Calculated properties

compound & case & functional & remark & result \\
\hline
α-cristobalite SiO2(101) with 4.9 single silanols per nm² & N atom (in CH5InN; bonded to 2 H and In; accepting an H bond from O) of the adsorbed product of the step O-InMe2* + NH3 → O-InMe(NH2)* + CH4 (earlier: InMe3 binds at O-H and loses Me as CH4), coverage 0.61 per nm² & HSE06 ΔSCF on r²SCAN+rVV10 geometries & its lab check passed, but had no case like this; the product may have lower forms & binding energy E_b of the nitrogen 1s level with respect to the vacuum level of the surface without adsorbates (calibrated to one measured line) 404.37 eV \\
SiH3(NiPr2) on clean monoclinic HfO2(001) & coverage 0.95 × 10¹⁴ cm⁻², molecular state & r²SCAN+rVV10 & not checked against measurements; the surface is metastable, as it has a lower form; at best metastable, as a reacted form is lower in r2SCAN+rVV10; a bond of the surface opens & adsorption energy (negative if bound) -2.29 eV \\